hexagonal FeSe [P63/mmc] by LAK → D(E) averaged from about 0.4 eV below to about 0.4 eV above E$_{F}$ 1.023 states/eV per atom, DOS spin polarization near E$_{F}$ -46.33 %, maximum site-projected spin moment 3.198 μB
CoAu3Cu2Sn6 [P-3m1] by DFT (PBEsol) → D(E) averaged from about 0.4 eV below to about 0.4 eV above E$_{F}$ 0.444 states/eV per atom